DFT results

Formula & Space group & System & Method & Calculated band gap [eV] \\
\hline
SnZnO$_{2}$(010) surface & Pm, No. 6 & slab thickness = 8.5 Å & HSE & 1.98 \\
ZrAuCu & - & slab model of the (100) surface, approximately 8 Å thick, with Ti on the outermost Au sites & r²SCAN & 0.00 \\
InBiS$_{2}$ & R$\bar{3}$m, No. 166 & - & HSE & 0.00 \\
SrCa$_{2}$Au(110) surface & P4mm, No. 99 & slab thickness = 10.6 Å & HSE12s+SOC & 0.00 \\
WCo$_{4}$Al(10$\bar{1}$0) surface & P$\bar{3}$m1, No. 164 & slab thickness = 8.0 Å & HISS & 0.00 \\
Ca$_{2}$RhZn$_{3}$(10$\bar{1}$0) surface & P6$_{3}$/mmc, No. 194 & slab thickness = 13.8 Å & HSE & 0.00 \\
TaNb2W2Mo & - & (100) film, about 10 Å thick (on the ordered crystal's own axes), with Al for the outermost Mo & HSE & 0.00 \\
Cd$_{3}$HgS$_{2}$Te$_{2}$(11$\bar{2}$0) surface & P3m1, No. 156 & slab thickness = 4.4 Å & GGA-PBEsol & 2.11 \\